Task: estimate the DFT-HSE06 result for Te on a lattice site adjacent to Zn on a lattice site (TeSi–ZnSi) in diamond cubic elemental silicon (charge +1, spin 1/2, about Cs symmetry, nucleus: Zn with 3 Si at 2.32 to 2.39 Å and 1 Te at 2.69 Å, part of the defect, 2.39 Å from the atom with the most spin) (remark: probably depends on the cell's size; the isotropic part lacks core polarization).
Answer: isotropic ⁶⁷Zn hyperfine coupling a -21.4 MHz and axial ⁶⁷Zn hyperfine coupling b (A∥ = a + 2b) 10.1 MHz